compound & system & method & remark & result \\
\hline
interfacial H in the Rh(111)/Si$_3$N$_4$(0001) coincidence interface (beta polymorph of Si$_3$N$_4$) & one impurity atom per 1.56 nm², near-coincidence match of 25:3 surface cells, in-plane rotation 30°, misfit accommodated by straining Si$_3$N$_4$ 2% and 2% & DFT-PBEsol & the same calculation in r2SCAN missed its lab check; an idealized interface, with no sites tried inside the Si3N4; includes a transfer of charge that parted faces wouldn't have & Rice-Wang change in cleavage work per impurity atom (negative when embrittling), impurity left on the Si$_3$N$_4$ side of the cleaved interface -0.46 eV \\
interstitial fluorine impurity at the Σ5 (210)[001] symmetric tilt grain boundary of CsCl-type RuAl & solute coverage of one atom per 1.19 nm² & DFT-PBEsol & not checked against measurements & ΔW$_{sep}$ per solute atom (Rice-Wang), solute at the most stable site of either fracture surface, negative for embrittlement -3.38 eV \\
interstitial C at the metastable form of the coincidence interface of Al-terminated θ-CuAl2(001) with N-terminated WC-type TaN(0001) & one solute atom per 1.08 nm², matched at 3:15 surface cells, rotated by 15°, TaN strained by 0.1% and -3.7% & RPBE & the same calculation in r2SCAN missed its lab check; an idealized interface, with no sites tried inside the TaN; the clean interface may be only metastable; a lower structure may exist; the fracture surfaces are metastable; a lower, rearranged form isn't counted; the conductor would break within itself first & Rice-Wang change in cleavage work per impurity atom (negative when embrittling), impurity left on the TaN side of the cleaved interface 0.38 eV \\
B at the coincidence interface of Ru(0001) with Al-terminated α-Al2O3(0001) & one impurity atom per 0.76 nm², near-coincidence match of 3:1 surface cells, in-plane rotation 30°, misfit accommodated by straining Al$_2$O$_3$ -1.6% and -1.6% & RPBE & the same calculation in r2SCAN missed its lab check; an idealized interface, with no sites tried inside the Al2O3; the cell's two interfaces act on each other across the thin layer; a lower structure may exist & Rice-Wang change in work of separation per solute atom, solute on the Ru fracture surface (negative if embrittling) -0.66 eV \\
interstitial H at the Σ11 (113)[1-10] symmetric tilt grain boundary in L12 Al3Sc & solute coverage of one atom per 1.11 nm² & DFT (r2SCAN) & not checked against measurements & Rice-Wang change in work of separation per solute atom, solute left in its as-cleaved position (negative if embrittling) -0.25 eV; change in work of separation per unit area (solute left in its as-cleaved position) -0.04 J m⁻²; E$_{seg}$^FS of an interstitial solute from bulk Al$_3$Sc, solute kept at its as-cleaved position (negative = bound) -1.06 eV \\
Rh-site Ti at the [1-10] symmetric tilt Σ3 (112) grain boundary in CsCl-type RhAl & solute coverage of one atom per 0.87 nm² & RPBE & not checked against measurements & ΔW$_{sep}$ per solute atom (Rice-Wang), solute at the most stable site of either fracture surface, negative for embrittlement -0.60 eV \\
Mn at the Σ5 (310)[001] symmetric tilt grain boundary in bcc Mo & one solute atom per 0.78 nm² & RPBE & only its sign in r2SCAN was checked against measurements & ΔW$_{sep}$ per solute atom (Rice-Wang), solute at the most stable site of either fracture surface, negative for embrittlement -0.68 eV \\
interstitial hydrogen at the Σ = 11 (113)[1-10] symmetrical tilt grain boundary in fluorite-type NiSi$_2$ & solute coverage of one atom per 0.72 nm² & DFT-PBEsol & not checked against measurements & ΔW$_{sep}$ per solute atom (Rice-Wang), solute at the most stable site of either fracture surface, negative for embrittlement -0.57 eV \\
Ir-site W at the [1-10] symmetric tilt Σ3 (112) grain boundary in CsCl-type IrAl & solute coverage of one atom per 0.88 nm² & RPBE & not checked against measurements & Rice-Wang change in work of separation per solute atom, solute left in its as-cleaved position (negative if embrittling) 0.96 eV \\
Cu substituting for Ni at the Σ7 (321)[-111] symmetric tilt grain boundary in CsCl-type NiAl & solute coverage of one atom per 0.92 nm² & DFT (r2SCAN) & not checked against measurements & Rice-Wang change in work of separation per solute atom, solute left in its as-cleaved position (negative if embrittling) 0.12 eV; change in work of separation per unit area (solute left in its as-cleaved position) 0.02 J m⁻²; free surface segregation energy E$_{seg}$ (bulk NiAl substitutional reference, solute not moved from its as-cleaved site, exothermic negative) -0.17 eV \\
magnesium substituted for silicon at the Σ11 (113)[1-10] symmetrical tilt grain boundary in fluorite-structured CoSi$_2$ & solute coverage of one atom per 0.94 nm² & DFT (r2SCAN) & not checked against measurements; the host has moments that may be an artifact; the fracture surfaces are metastable & ΔW$_{sep}$ per solute atom (Rice-Wang), solute at the most stable site of either fracture surface, negative for embrittlement -1.35 eV; ΔW$_{sep}$ (solute at its lowest-energy fracture-surface site) -0.23 J m⁻²; free-surface segregation energy ΔE$_{seg}$^FS in CoSi$_2$, relative to the solute on a substitutional bulk site, for the most stable site on either fracture surface (negative = segregation favored) -2.59 eV \\
interstitial H segregated to the IrAl(110)/WC-structured TaN(0001) interface with Ta termination of the TaN & one impurity atom per 1.14 nm², near-coincidence match of 9:16 surface cells, in-plane rotation 5.9°, misfit accommodated by straining TaN -0.4% and -4.2% & DFT-PBEsol & the same calculation in r2SCAN missed its lab check; an idealized interface, with no sites tried inside the TaN; the conductor would break within itself first & Rice-Wang change in cleavage work per impurity atom (negative when embrittling), impurity left on the IrAl side of the cleaved interface -0.74 eV \\
Ti at the Al Σ3 (111)[1-10] symmetric tilt GB (fcc) & solute coverage of one atom per 0.83 nm² & RPBE & only its sign in r2SCAN was checked against measurements; may depend on the cell's size & ΔW$_{sep}$ per solute atom (Rice-Wang), solute at the most stable site of either fracture surface, negative for embrittlement 0.19 eV \\
Sb substituting for Si at the (110) twin boundary in MnP-type NiSi & one solute atom per 0.68 nm² & DFT (r2SCAN) & not checked against measurements; the fracture surfaces are metastable & ΔW$_{sep}$ per solute atom (Rice-Wang), solute at the most stable site of either fracture surface, negative for embrittlement -2.10 eV; ΔW$_{sep}$ (solute at its lowest-energy fracture-surface site) -0.49 J m⁻²; free-surface segregation energy ΔE$_{seg}$^FS in NiSi, relative to the solute on a substitutional bulk site, for the most stable site on either fracture surface (negative = segregation favored) -2.32 eV \\
Ru substituting for Mo at the (112)[1-10] symmetric tilt grain boundary in C11b MoSi2 & one solute atom per 0.82 nm² & DFT (r2SCAN) & not checked against measurements & ΔW$_{sep}$ per solute atom (Rice-Wang), solute at the most stable site of either fracture surface, negative for embrittlement -0.96 eV; ΔW$_{sep}$ (solute at its lowest-energy fracture-surface site) -0.19 J m⁻²; free-surface segregation energy ΔE$_{seg}$^FS in MoSi$_2$, relative to the solute on a substitutional bulk site, for the most stable site on either fracture surface (negative = segregation favored) -1.40 eV \\
interstitial O at the Σ5 (310)[001] symmetric tilt grain boundary in θ-CuAl2 & one solute atom per 0.91 nm² & DFT-PBEsol & not checked against measurements & ΔW$_{sep}$ per solute atom (Rice-Wang), solute at the most stable site of either fracture surface, negative for embrittlement -0.24 eV \\
interstitial C at the coincidence interface of C54 TiSi2(001) with Ta-terminated WC-type TaN(0001) & 1 solute per 1.38 nm², 7:19 surface-cell coincidence, twist 4.2°, TaN strain -1.2% and -1.8%, axes set so that a < b < c & RPBE & the same calculation in r2SCAN missed its lab check; an idealized interface, with no sites tried inside the TaN; the conductor would break within itself first & Rice-Wang change in cleavage work per impurity atom (negative when embrittling), impurity left on the TiSi$_2$ side of the cleaved interface -0.26 eV \\
P substituting for Si at the coincidence interface of C54 TiSi2(001) with Si-terminated 3C-SiC(111) & 1 solute per 0.59 nm², 3:7 surface-cell coincidence, twist 10.7°, SiC strain 1.6% and 1%, axes set so that a < b < c & RPBE & the same calculation in r2SCAN missed its lab check; an idealized interface, with no sites tried inside the SiC; includes a transfer of charge that parted faces wouldn't have & Rice-Wang change in cleavage work per impurity atom (negative when embrittling), impurity left on the SiC side of the cleaved interface -0.89 eV \\
Ti on Si sites at the (211) twin boundary in C11b WSi$_2$ & solute coverage of one atom per 0.85 nm² & RPBE & not checked against measurements & ΔW$_{sep}$ per solute atom (Rice-Wang), solute at the most stable site of either fracture surface, negative for embrittlement 0.86 eV \\
F at the Cu(111)/TaN(0001) coincidence interface with Ta-terminated WC-type TaN & one impurity atom per 0.66 nm², near-coincidence match of 4:3 surface cells, in-plane rotation 30°, misfit accommodated by straining TaN -0.6% and -0.6% & RPBE & the same calculation in r2SCAN missed its lab check; an idealized interface, with no sites tried inside the TaN; the two sides sheared, so it depends on the coverage; the conductor would break within itself first & Rice-Wang change in cleavage work per impurity atom (negative when embrittling), impurity left on the TaN side of the cleaved interface -3.34 eV \\
Ta at the Σ3 (112)[1-10] symmetric tilt grain boundary in fcc Cu & one solute atom per 0.63 nm² & DFT (r2SCAN) & only its sign was checked against measurements & Rice-Wang change in work of separation per solute atom, solute left in its as-cleaved position (negative if embrittling) 0.72 eV; change in work of separation per unit area (solute left in its as-cleaved position) 0.18 J m⁻² \\
N at the coincidence interface of Ru(0001) with TiN(001) & one solute atom per 1.01 nm², matched at 16:11 surface cells, rotated by 4.3°, TiN strained by 3.1% and -0.2% & DFT (r2SCAN) & this method missed its lab check; an idealized interface, with no sites tried inside the TiN & Rice-Wang change in work of separation per solute atom, solute on the Ru fracture surface (negative if embrittling) -1.92 eV; solute-induced change in work of separation, with the solute on the Ru side after fracture -0.30 J m⁻² \\
As on the Si site at the coincidence interface between B20 CoSi(001) and Ti-terminated TiN(111) & one impurity atom per 1.15 nm², near-coincidence match of 6:15 surface cells, in-plane rotation 0°, misfit accommodated by straining TiN 1.5% and -2.4% & DFT (r2SCAN) & this method missed its lab check; an idealized interface, with no sites tried inside the TiN; the host has moments that may be an artifact; the interface was relaxed in a higher electronic state; the conductor would break within itself first & Rice-Wang change in cleavage work per impurity atom (negative when embrittling), impurity left on the CoSi side of the cleaved interface -0.87 eV; segregation-induced change in W$_{sep}$ per unit area (solute staying on the CoSi fracture surface) -0.12 J m⁻² \\
Sn at the coincidence-site interface joining Mo(001) to TiN(001) & one impurity atom per 0.79 nm², near-coincidence match of 8:9 surface cells, in-plane rotation 45°, misfit accommodated by straining TiN -0.7% and -0.7% & DFT (r2SCAN) & this method missed its lab check; an idealized interface, with no sites tried inside the TiN & Rice-Wang change in work of separation per solute atom, solute on the Mo fracture surface (negative if embrittling) -1.66 eV; solute-induced change in work of separation, with the solute on the Mo side after fracture -0.33 J m⁻² \\